Within r2SCAN+rVV10, orthorhombic AgGeO<sub>3</sub> in Pmma, #51 is found to have a hole mass (along b) of 2.2 m_e, a hole mass (along a) of 4.3 m_e and a hole mass (along c) of 19 m_e.